Computed values

formula; system; method; total spin population on the Be atoms [electrons]; total spin population on the Ga atoms [electrons]; total spin population on the O atoms [electrons]
beta-Ga2O3; point defect Be_Ga, charge state 0, total spin 1/2, Ga site with CN = 4 (avg. Ga–O 1.84 Å), point group ≈ Cs; PBEsol on HSE06 geometries; -0.01; -0.02; 1.02